formula & symmetry & system & theory & remark & result \\
\hline
SiMe3(NMe2) adsorbed on Ge(100)-(2×1), with one OH and one H on each dimer, and every OH on the same side of the row & - & intact molecule, surface coverage 0.78 nm^-2 & RPBE-D3//r²SCAN+rVV10 & not checked against measurements & E_ads (negative for stable adsorption) -0.77 eV \\
the reaction CH3CH2C* → CH3CHC* + H* on Ni/Si-terminated NiSi(111) & - & - & optB88-vdW//rev-vdW-DF2 & not checked against measurements & reaction energy at infinite separation of the adsorbed species -0.28 eV \\
monolayer MoS2 with an adsorbed Ni_4 cluster & - & unreacted with the surface & PBEsol & the same calculation in r2SCAN+rVV10 missed its lab check & energy of the heaped or upright form less the flat-lying form 0.71 eV \\
amorphous InGaZnO4 cooled from the melt at 270 K/ps & - & H atom (neighbours In at 1.79 Å (which has 5 O); nearest O at 2.74 and 2.76 Å) at an O vacancy holding two H (charge 0; as two H on metals; the missing O was bonded to 2 In, 1 Ga and 1 Zn; nearest metals Ga at 1.8 Å, In at 2.2 Å, In at 2.3 Å, Zn at 2.3 Å and In at 3.6 Å) & HSE06 on r²SCAN geometries & such values missed their lab check, which had only other elements; a learned potential made the glass & ²H quadrupolar coupling constant (C_Q) 0.054 MHz; quadrupolar asymmetry 0.10 \\
amorphous TiO2 with 4.1 OH/nm² & - & reaction O-H* + Ru(chd)(CO)3 → O-Ru(CO)3(chd·H)* (Ru(chd)(CO)3 = tricarbonyl(1,3-cyclohexadiene)ruthenium), cell footprint 1.46 nm² & ωB97M-V//r²SCAN+rVV10 & r2SCAN+rVV10 missed its lab check on barriers; one patch of a glass that a learned potential made & reaction barrier from the adsorbed state 0.88 eV; ΔE‡ relative to the separated reactants -0.08 eV \\
(2×1)-reconstructed Si0.5Ge0.5(100) surface with each dimer atom terminated by one hydrogen atom & - & etch step (*Ge)2(*GeH)SiH + F2(g) → (*Ge)(*GeH)SiHF + *GeF (F2 breaking the Si-Ge back bond), at the Si atom initially bonded to one H (1.49 Å) and three Ge (2.38, 2.39, 2.45 Å), 2.39 Å bond cleaved, 1.22 nm² surface cell & r²SCAN+rVV10 & its k-points omit Γ, so the gap may be too wide; one random arrangement of the alloy & pre-reaction highest occupied energy level of the slab with respect to vacuum -5.06 eV; E_LUMO − E_vac of the slab before reaction -3.38 eV; vacuum-referenced energy of the slab's highest occupied state after reaction and desorption of any volatile product -5.39 eV; E_LUMO − E_vac of the slab (after the step, any gaseous product desorbed) -3.63 eV \\
gas-phase ion-pair dissociation e⁻ + RuI2(CO)2 → RuI(CO)2⁺ + I⁻ + e⁻ & - & - & CCSD(T)//ωB97X-D3(BJ) & not checked against measurements & thermochemical onset at 0 K 7.45 eV \\
the reaction Ru(acac)2* → Ru(CH3C(O)CHC(CH2)O)(acac)* + H* on Ru(10-11) & - & acac: acetylacetonate & RPBE//rev-vdW-DF2 & this method puts whole depositions too far uphill & reaction energy at infinite separation of the adsorbed species -0.39 eV \\
the reaction BBB* → B2* + B* on Co/Si-terminated CoSi(100) & - & - & harmonic transition-state theory on RPBE//rev-vdW-DF2 & the surface itself rearranges; the saddle has no imaginary mode on a rigid slab & log10 of the reverse reaction rate per site in s⁻¹ at unit coverages and 300 °C 7.4 \\
gas-phase dissociative electron attachment e⁻ + EtCOMe → CH3CH2CO + CH3⁻ & - & parent molecule: 2-butanone & r²SCAN-D4//ωB97X-D3(BJ) & not checked against measurements & thermochemical onset at 0 K 3.43 eV \\
reaction Co(Cp)* + O* → Co(cyclo[CCHCHCHCH])* + OH* on Co(0001) & - & - & rev-vdW-DF2 & this method missed its lab check & energy barrier measured from the isolated adsorbed reactants 1.46 eV \\
gaseous Ti(C5Me5)(OMe)2⁻ & - & singlet, anion of: dimethoxo(pentamethylcyclopentadienyl)titanium & ωB97M-V//ωB97X-D3(BJ) & a ground state's spin is unsure; more diffuse functions might bind the anion more; the ion is at best metastable & ΔE_elec(triplet − singlet) 0.09 eV \\
5-layer stack of BN in Ab Ba Ab Ba Ab stacking & - & sites labeled bottom to top, uppercase for anions and lowercase for cations & r²SCAN+rVV10 & not checked against measurements & energy of the conduction band bottom at M with the top-side vacuum level set to zero -1.226 eV; layer 1 character of the conduction-band minimum (bottom layer = 1) 6 %; layer 2 character of the conduction-band minimum (bottom layer = 1) 25 %; layer 3 character of the conduction-band minimum (bottom layer = 1) 37 %; layer 4 character of the conduction-band minimum (bottom layer = 1) 25 %; layer 5 character of the conduction-band minimum (bottom layer = 1) 6 % \\
third intermediate in the aqueous cleavage of the Si-N bond of SiF3-NHSiH3 (a cluster model of silicon nitride) by OH⁻ with N(CH3)4⁺ & - & 3 further explicit waters, etchant at 1 mol/L, its parts already together, associative path; at this point: adduct & B3LYP-D4/C-PCM & - & Si-N bond distance (bond to the leaving group) 2.102 Å; Si–O bond distance (new bond) 1.581 Å; ∠(new bond, bond to LG) 90 deg \\
WRh3 & P6_3/mmc, hexagonal & monocrystalline with (10-11) top facet, current flow in the plane of that facet and normal to [-12-10], zero surface specularity & r²SCAN + a Boltzmann size-effect model & not checked against measurements; its bulk resistivity comes from a calculation that missed its lab check & resistivity at 295 K for a film thickness of 5 nm 36.5 μΩ·cm; resistivity at 295 K for a film thickness of 10 nm 28.6 μΩ·cm; resistivity at 295 K for a film thickness of 20 nm 24.6 μΩ·cm \\
gas-phase reaction Y(OiPr)3 → YH(OiPr)2 + Me2CO & - & - & CCSD(T)//PBE0-D3(BJ) & not checked against measurements & ΔrH(298 K) 233.1 kJ/mol \\
Si2H6 adsorbed on hydroxylated bixbyite Y2O3(111), with 3.1 bridging OH per nm² & - & coverage 0.52 per nm², intact & ωB97M-V//r²SCAN+rVV10 & not checked against measurements & E_ads (negative for stable adsorption) -1.17 eV \\
bare W(110) & - & inhibitor layer of ethanethiol (bound by EtSH → C2H5S* + ½ H2), 1.48 nm² cell & optB88-vdW//r²SCAN+rVV10 & r2SCAN+rVV10 missed its lab check on layers' densities and losses & incremental reaction energy per molecule from 0 to 0.7 molecules per nm² -2.44 eV; incremental reaction energy per molecule from 0.7 to 1.3 molecules per nm² -2.46 eV; incremental reaction energy per molecule from 1.3 to 2 molecules per nm² -2.38 eV; incremental reaction energy per molecule from 2 to 2.7 molecules per nm² -2.42 eV; incremental reaction energy per molecule from 2.7 to 4 molecules per nm² -2.37 eV; incremental reaction energy per molecule from 4 to 4.7 molecules per nm² -2.26 eV \\
single gas-phase pair of neutral Mg and Mn atoms & - & lowest-energy state found, with respect to the isolated atoms & scalar-relativistic PBE0 & not checked against measurements & pair potential V(r) at r = 2.8 Å 0.100 eV; pair potential V(r) at r = 3 Å -0.046 eV \\
amorphous In-Ga-Zn oxide (In:Ga:Zn = 2:1:1) & - & O atom (bonded to 4 In; 2.91 Å from the defect) at an O vacancy holding one H (charge -1; as H on metal; the missing O was bonded to 3 In and 1 Zn; nearest metals Zn at 1.8 Å, In at 2.2 Å, In at 2.7 Å, In at 2.8 Å and In at 3.4 Å) & HSE06 on r²SCAN geometries & such values missed their lab check; a learned potential made the glass; it may ionize in a larger cell; metals trap two of the electrons, and in HSE06 such forms are almost never as stable as charge +1 & oxygen-17 quadrupolar coupling C_Q 2.61 MHz \\
oxidative attack of H2O2 on the Si–Ge bond of the Si(GeH3)F2–GeH3 cluster model of SiGe in water & - & 3 additional explicit water molecules, 1 M etchant, stepwise oxidation & LC-ωPBE-D3(BJ)/SMD//B3LYP-D4 & this method missed its lab check; the change with temperature is unreliable; ωB97M-V's barriers for Ge and SiGe are far above those from measured etch rates & log10 of the Eyring rate constant per bond (s⁻¹) at 80 °C and 1 M etchant -2.6 \\
Cu2O(100) model of the Cu native oxide, with 5.6 bridging OH sites per nm² & - & reaction [C4H9S]* + MoCl5 → Cl* + [C4H9S]MoCl4 at a full inhibitor layer of butanethiol (bound by BuSH + OH* → C4H9S* + H2O; 5.6 per nm²), cell footprint 1.43 nm² & rev-vdW-DF2//r²SCAN+rVV10 & not checked against measurements; a higher saddle may lie on the way; a surface atom is drawn up, over an unknown barrier; from a constrained structure, not a true saddle; includes a rearrangement of the surface; the adsorbed precursor is ionized, so this holds only at about one per cell; the top may be a constrained point on the way into the layer & reaction barrier from the adsorbed state 2.98 eV \\
bare InP(110) & - & reaction Hf(NMe2)4 → Hf(NMe2)3* + NMe2* (dissociative adsorption), 1.47 nm² cell & RPBE//r²SCAN+rVV10 & r2SCAN+rVV10 missed its lab check on barriers; a lower path may exist; the saddle may be that of another motion & energy barrier measured from the adsorbed state 0.74 eV; ΔETS with reactants at infinite separation as reference 1.24 eV; reverse barrier -0.01 eV; energetic span δE, max(Ej − Ei) with state j after state i 1.25 eV \\
CH3 on Al/Ni-terminated NiAl(110) & - & - & optB88-vdW//rev-vdW-DF2 & the same calculation in rev-vdW-DF2 missed its lab check & adsorption energy (negative values indicate binding) -1.59 eV; ΔE_form (ref. CH4(g) and H2(g)) 0.82 eV \\